DFT results

With MACE-MPA-0 (machine-learned potential), we obtain for RuPdNi2Si2 (space group P4mm) a shear modulus (Hill average) of 69.35 GPa, a Young's modulus (Hill average) of 185.7 GPa, an elastic constant C11 of 228.6 GPa, an elastic constant C12 of 190.5 GPa, an elastic constant C13 of 141.2 GPa and an elastic constant C33 of 327.0 GPa.